Calculated properties

InGaZnO4 quenched into the amorphous state at 270 K ps⁻¹, O atom (bonded to 1 In, 1 Ga and 2 Zn; 3.76 Å from the defect) at interstitial H (charge +1; as a hydroxyl; nearest metals Zn at 2.3 Å, In at 2.6 Å, Ga at 2.6 Å, Zn at 2.7 Å and In at 3.0 Å) | r2SCAN (remark: not checked against measurements; a learned potential made the glass; without the cell's charged background, about 0.2 eV higher per unit of positive charge; with the core hole its sign may differ) | O 1s binding energy shift in the initial-state approximation, relative to the O mean in the pristine film -0.04 eV | initial-state oxygen 1s core-electron binding energy minus that of the same atom without the defect 0.03 eV